Q: What does HSE06 give for Au<sub>4</sub>Rh<sub>5</sub> (I4/mmm)?
A: The density of states within about 0.4 eV of the Fermi level is 0.832 states/eV per atom.

Q: What does PET-OMat-S (machine-learned potential) give for ZnHg<sub>2</sub>SeTe<sub>2</sub> (Imm2) (under 6 GPa pressure)?
A: The volume is 28.7 Å³ per atom.